Computed values

An In atom (neighbours O at 2.07, 2.11, 2.12, 2.17 and 2.17 Å; nearest metal Zn at 2.95 Å; 3.2 Å from the defect) at interstitial H (charge 0; as H on metal; nearest metals Zn at 1.9 Å, Zn at 2.2 Å, Zn at 2.7 Å, Zn at 2.7 Å and Zn at 2.9 Å) in amorphous indium zinc oxide with an atomic In:Zn ratio of 1:3 was studied in DFT (r2SCAN) (remark: a learned potential made the glass; this form is never the stable one in HSE06), where its s-channel spin population in the atom's projector augmented-wave sphere equals -0.001 electrons, its p-electron spin moment of the atom within its PAW sphere equals -0.001 electrons and its nd↑ − nd↓ in the atom's PAW sphere equals 0.000 electrons.